DFT results

HSE run on bixbyite In2O3 in Ia-3, no. 206, complex formed by a F substitutional on O and the In vacancy (remark: the host may rearrange around F_O–v_In(+2); the host may rearrange around v_In(+1)) finished: association energy (F_O⁺¹ + V_In⁺¹ -> (F_O-V_In)⁺², positive = bound) = 0.60 eV